Simulation summary

We ran vdW-DF3-opt2 on CaNi4Al8 [C2/m] and found that its DOS near EF (about ±0.4 eV) is 0.341 states/eV per atom. We ran MS-PBEl on Ba3ScBi2O9 [No. 164] and found that its DOS near EF (about ±0.4 eV) is 0.100 states/eV per atom.